Simulation summary

We ran r2SCAN+rVV10//rev-vdW-DF2 on the reaction CoCp(CO)2* + O* → Co(CO)2* + cyclo[CH(O)CHCHCHCH]* on Co(0001) (remark: this method puts whole depositions too far uphill; its magnetic state may differ from rev-vdW-DF2's) and found that its reaction energy for separately adsorbed reactants and products is 0.81 eV. When H adatom on Si-terminated tetragonal MoSi₂(112) at a (CH₃)₃CN precoverage of 2.4 nm⁻² (slab area 1.65 × 10⁻¹⁴ cm² per cell) is calculated with optB88-vdW//rev-vdW-DF2 (remark: the same calculation in rev-vdW-DF2 missed its lab check on clean surfaces; the clean surface's cell may differ in width), the adsorption energy difference from the bare surface (positive if weaker) is -0.09 eV.